First-principles data

We ran LAK with a full core hole on r2SCAN geometries on the O atom (of those within 4 Å) whose 1s level changes most at an O vacancy (charge 0) in In-Ga-Zn oxide (amorphous, 10:1:1 metal atomic ratio) (remark: such values missed their lab check; a learned potential made the glass; some sites may ionize in a larger cell; some sites aren't minima in HSE06; some sites include a lasting rearrangement of the glass) and found that its centroid of the O K-edge absorption (over 528 to 548 eV, with 1 eV broadening, calibrated to ZnO's measured peak, mean over the 6 sites where it's bonded to 3 In) is 538.10 eV, its centroid of the O K-edge absorption (over 528 to 548 eV, with 1 eV broadening, calibrated to ZnO's measured peak, mean over the 8 sites where it's bonded to 4 In) is 538.11 eV, its shift of the onset of the O K-edge absorption (relative to the same atom without the defect, mean over 26 sites) is -0.41 eV, its shift of the onset of the O K-edge absorption (relative to the same atom without the defect, lowest of 26 sites) is -0.84 eV, its shift of the onset of the O K-edge absorption (relative to the same atom without the defect, highest of 26 sites) is 0.25 eV and its scatter (1σ) of the shift of the onset of the O K-edge absorption (over 26 sites) is 0.25 eV.
We ran PBEsol on HSE06 geometries on B on Si's site next to Cl on C's site in 4H-SiC (P63mc) (4H polytype, charge +1, spin 1/2, on the hexagonal site of C and the quasi-cubic site of Si, about C1 symmetry, nucleus: Si with 4 C at 1.89 to 1.90 Å and 1 Si at 2.64 Å, 2.64 Å from the atom with the most spin) (remark: the isotropic part lacks core polarization) and found that its isotropic ²⁹Si hyperfine coupling a is -23.3 MHz and its axial ²⁹Si hyperfine coupling b (A∥ = a + 2b) is -1.33 MHz.
When an O atom (bonded to 2 In and 2 Zn; 3.59 Å from the defect) at interstitial H (charge +1; as a hydroxyl; nearest metals Zn at 2.4 Å, Ga at 2.4 Å, In at 2.4 Å, Zn at 2.6 Å and In at 2.7 Å) in In-Ga-Zn oxide (amorphous, 2:1:3 metal atomic ratio) is calculated with HSE06 on r2SCAN geometries (remark: such values missed their lab check; a learned potential made the glass; includes a lasting rearrangement of the glass), the quadrupole coupling C_Q of ¹⁷O is 6.42 MHz.
When a Ga atom (bonded to 4 O; 3.85 Å from the defect) at an O vacancy (charge +2; the missing O was bonded to 3 In and 1 Ga; nearest metals Ga at 2.3 Å, In at 2.3 Å, In at 2.4 Å, In at 2.7 Å and Ga at 2.9 Å) in amorphous In-Ga oxide (In:Ga = 1:2) is calculated with HSE06 on r2SCAN geometries (remark: such values missed their lab check; a learned potential made the glass), the quadrupole coupling C_Q of ⁷¹Ga is -27.5 MHz.